Computed values

Formula & Symmetry & Case & Functional & Result \\
\hline
Mo$_{2}$S$_{3}$Se & Cm & free-standing 2D crystal, 2 layers & PBE+D3(BJ) & avg. NN distance r$_{NN}$ 2.420 Å; distance between the outermost atomic planes 9.462 Å; average interlayer spacing 6.169 Å \\
niobium monocarbide & P6$_{3}$/mmc & (11-20) facet, 6.2 Å film & DFT-PBEsol & avg. NN distance r$_{NN}$ 2.119 Å; extent of the slab's atomic coordinates along the surface normal 4.624 Å; smallest interatomic separation 2.092 Å \\
aluminium chloride & C2/m & free-standing 2D crystal, 2 layers & r²SCAN+D3(BJ) & avg. NN distance r$_{NN}$ 2.322 Å; distance between the outermost atomic planes 8.509 Å; average interlayer spacing 5.856 Å \\
WMo$_{5}$ & P2/m & (1 0 0) facet, 5.4 Å film & DFT-PBEsol & avg. NN distance r$_{NN}$ 2.516 Å; extent of the slab's atomic coordinates along the surface normal 3.974 Å; smallest interatomic separation 2.487 Å \\
Ca$_{2}$SnGe & Amm2 & (0 1 0) facet, 4.6 Å film & DFT-r2SCAN & avg. NN distance r$_{NN}$ 2.891 Å; extent of the slab's atomic coordinates along the surface normal 3.888 Å; smallest interatomic separation 2.787 Å \\
Fe$_{2}$Ni & P-3m1 & (0001) facet, 7.2 Å film & DFT-PBEsol & avg. NN distance r$_{NN}$ 2.346 Å; extent of the slab's atomic coordinates along the surface normal 6.199 Å; smallest interatomic separation 2.299 Å \\
PbSn$_{3}$O$_{4}$ & P4mm & free-standing 2D crystal, 2 layers & PBE+D3(BJ) & avg. NN distance r$_{NN}$ 2.243 Å; distance between the outermost atomic planes 7.388 Å; average interlayer spacing 4.933 Å \\
Hf$_{2}$TiCN$_{2}$ & Imm2 & (0 1 0) facet, 4.5 Å film & DFT-PBE & avg. NN distance r$_{NN}$ 2.162 Å; extent of the slab's atomic coordinates along the surface normal 2.388 Å; smallest interatomic separation 2.133 Å \\
PdNi$_{3}$ & P2$_{1}$/m & (0 1 0) facet, 7.2 Å film & DFT-PBEsol & avg. NN distance r$_{NN}$ 2.412 Å; extent of the slab's atomic coordinates along the surface normal 5.559 Å; smallest interatomic separation 2.371 Å \\
Mo4SSe7 & Cm & sheet, 2 layers & r²SCAN+D3(BJ) & avg. NN distance r$_{NN}$ 2.483 Å; distance between the outermost atomic planes 9.851 Å; average interlayer spacing 6.489 Å \\
boron nitride & F-43m & (1 1 0) facet, 6.4 Å film & DFT-PBE & avg. NN distance r$_{NN}$ 1.512 Å; extent of the slab's atomic coordinates along the surface normal 5.130 Å; smallest interatomic separation 1.459 Å \\
Ga$_{4}$TeSe$_{2}$S & P2/m & free-standing 2D crystal, 2 layers & PBE+D3(BJ) & avg. NN distance r$_{NN}$ 2.461 Å; distance between the outermost atomic planes 13.05 Å; average interlayer spacing 7.851 Å \\
germanium diselenide & Fdd2 & (0 1 0) facet, 9.8 Å film & DFT-PBEsol & avg. NN distance r$_{NN}$ 2.389 Å; extent of the slab's atomic coordinates along the surface normal 8.822 Å; smallest interatomic separation 2.368 Å \\
t-barium tetrafluorostannate & - & free-standing 2D crystal, 1 layer & PBE+D3(BJ) & avg. NN distance r$_{NN}$ 2.348 Å; distance between the outermost atomic planes 8.300 Å; a 4.408 Å \\
BaCa$_{2}$F$_{6}$ & Immm & (0 1 0) facet, 8.7 Å film & DFT-PBE & avg. NN distance r$_{NN}$ 2.419 Å; extent of the slab's atomic coordinates along the surface normal 7.984 Å; smallest interatomic separation 2.283 Å \\
zinc germanium nitride & P2$_{1}$/c & (0 1 0) facet, 9.6 Å film & DFT-PBEsol & avg. NN distance r$_{NN}$ 1.861 Å; extent of the slab's atomic coordinates along the surface normal 8.092 Å; smallest interatomic separation 1.744 Å \\